{"compound": "Sn3S2Se", "space_group": "P-3m1", "method": "PBE", "mean atomic volume [Å3/atom]": 26.5}
{"compound": "RuTiW2O8", "space_group": "P2/m", "method": "PBE", "mean atomic volume [Å3/atom]": 11.1}